Formula, Space group, Theory, Refractive index, Optical birefringence
Bi2GeTe4, R-3m, "r2SCAN, of the electrons alone, at long wavelengths", 5.064, 1.255
NaBeTaO4, Pnma, "PBEsol, of the electrons alone, at long wavelengths", 1.921, 0.352